* gaseous BBr3, name: boron tribromide: ωB97M-V without VV10//ωB97X-D3(BJ) electric dipole moment 0.00 D, isotropic static electronic polarizability 11.6 Å³
* two-atom system of uncharged Ru and Rh in free space, lowest state identified, negative values mean the rhodium end is negative: scalar-relativistic r2SCAN dipole moment at R = 0.7 Å -1.10 D, dipole moment at R = 0.8 Å -1.09 D, dipole moment at R = 0.9 Å -1.15 D, dipole moment at R = 1 Å -0.81 D, dipole moment at R = 1.1 Å -0.34 D, dipole moment at R = 1.2 Å -0.31 D
* gaseous Hf(SiMe3)Cl3: PBE0-D3(BJ) molecular dipole moment 0.83 D, ε_HOMO -6.86 eV, calculated HOMO–LUMO gap 4.82 eV, E_ZPVE 300.5 kJ/mol, molar entropy under standard conditions of pressure, 298 K 510 J/(mol K), harmonic wavenumber of the strongest infrared band 860 1/cm
* gaseous Ni(C12H28NP2Se)2 (C12H28NP2Se has SMILES CC(C)P(N=P([Se-])(C(C)C)C(C)C)C(C)C), from the crystal with space group P21/c, 2 formula units per primitive cell: rev-vdW-DF2 electric dipole moment 0.00 D, smallest harmonic vibrational wavenumber ν̃_min 20 1/cm, ⟨Ni–Se⟩ 2.307 Å, ⟨Ni–P⟩ 2.230 Å